Formula & Symmetry & Method & Result & experimental value \\
\hline
Na$_2$FeAlO$_4$ & I-4 & r2SCAN+U & density 3.12 g/cm³; energy above competing phases 41 meV/atom & - \\
PdSn$_2$ & Fm-3m & DFT-r2SCAN & density 8.39 g/cm³; energy above competing phases -2 meV/atom; cohesive energy 3.88 eV/atom; states at Fermi level 0.35 per eV per atom & - \\
Co$_3$Ir$_2$Pt & P3m1 & DFT-r2SCAN & density 16.04 g/cm³; energy above competing phases 93 meV/atom; cohesive energy 5.67 eV/atom; states at Fermi level 0.54 per eV per atom & - \\
BaLu$_2$O$_4$ & Cmcm & DFT-r2SCAN & density 8.72 g/cm³; energy above competing phases 45 meV/atom; cohesive energy 6.68 eV/atom & - \\
Zr$_2$Au$_3$Al$_4$ & Cmce & DFT-r2SCAN & density 9.25 g/cm³; energy above competing phases 5 meV/atom; cohesive energy 4.62 eV/atom; states at Fermi level 0.29 per eV per atom & - \\
NiAsP & Cc & DFT-r2SCAN & density 5.63 g/cm³; energy above competing phases 80 meV/atom; cohesive energy 3.91 eV/atom & - \\
RaAcS$_2$ & Fd-3m & DFT-r2SCAN & density 6.77 g/cm³; energy above competing phases 18 meV/atom; cohesive energy 4.99 eV/atom; states at Fermi level 0.35 per eV per atom & - \\
B$_2$As$_3$S$_2$ & P3 & r2SCAN+rVV10 & density 3.77 g/cm³; energy above competing phases 15 meV/atom; cohesive energy 4.26 eV/atom & - \\
BaCu2SnS4 & P3121 & DFT-r2SCAN & density 4.58 g/cm³; energy above competing phases -14 meV/atom; cohesive energy 4.08 eV/atom & BaCu2SnS4 (trigonal, P31): density 4.532 g/cm³ (directly measured density) \\
LiY7Ni7TiF40 & P1 & DFT-HSE06 & density 3.85 g/cm³; energy above competing phases 56 meV/atom & - \\
BaW$_6$O$_{12}$ & I4/m & DFT-r2SCAN & density 10.31 g/cm³; energy above competing phases 81 meV/atom; cohesive energy 6.56 eV/atom & - \\
copper molybdate & P4$_2$/m & r2SCAN+U & density 2.73 g/cm³; energy above competing phases 73 meV/atom & - \\
Ag11V12O36 & C2 & r2SCAN+U & density 4.59 g/cm³; energy above competing phases 20 meV/atom; states at Fermi level 0.23 per eV per atom & - \\
RaLaY$_4$O$_8$ & Pmn2$_1$ & DFT-r2SCAN & density 6.56 g/cm³; energy above competing phases 86 meV/atom; cohesive energy 6.71 eV/atom; states at Fermi level 0.11 per eV per atom & - \\
DyAlO3 & Pnma & r2SCAN+rVV10 & density 7.83 g/cm³; energy above competing phases -26 meV/atom & density 7.702 g/cm³ (perovskite, from unit-cell volume) \\
CoNi$_3$Pt$_2$ & P2/m & DFT-r2SCAN & density 13.90 g/cm³; energy above competing phases 23 meV/atom; cohesive energy 5.10 eV/atom; states at Fermi level 0.76 per eV per atom & - \\